Compound; Space group; Theory; Mean bond length between the Ni site and its 10 nearest neighbours [Å]
RuPtNi2Al8; C2; PBE; 2.560